a mean-field microkinetic model on r2SCAN+rVV10//rev-vdW-DF2 (worse than guessing on published processes) gives thermal ALD of ZrSi2 on Si-terminated ZrSi2(021) (axes c < a < b) from Zr(CH3O)(MeCp)2(CH3), then Si2H6 (doses: 10 Pa for 2 s then 100 Pa for 10 s, with 5 s purges) (remark: this model missed its lab check; the model has no sink for the precursor's carbon, so any that stays limits growth; no growth of ZrSi2, with solid SiC favoured; that may be false, as this functional puts deposition too far uphill) a net growth per cycle (GPC) of Si at 400 °C of 0.00 atoms/nm² and a net growth per cycle (GPC) of Zr at 400 °C of 0.00 atoms/nm².